Computed values

r²SCAN+rVV10 gives layered hexagonal (held flat) Zn0.67Mg0.33O with In on 4.17% of the cation sites and compensating vacancies on 2.08% of the cation sites (stress-free, one quasi-random Zn29Mg16In2O48 cell) an average AIM (Bader) charge of Zn of 1.30 e, an average AIM (Bader) charge of Mg of 1.74 e, an average AIM (Bader) charge of In of 1.88 e and an average AIM (Bader) charge of O of -1.45 e.

r²SCAN+rVV10 predicts that Zn,W co-doped antipolar orthorhombic Pbca Hf$_{0.5}$Zr$_{0.5}$O$_2$ with 3.12% Zn and 3.12% W on the cation sites (zero external stress, random alloy modelled by one Hf$_{15}$Zr$_{15}$ZnWO$_{64}$ SQS) has an average AIM (Bader) charge of Zn of 1.42 e, an average AIM (Bader) charge of Hf of 2.73 e, an average AIM (Bader) charge of Zr of 2.69 e, an average AIM (Bader) charge of W of 3.13 e and an average AIM (Bader) charge of O of -1.34 e.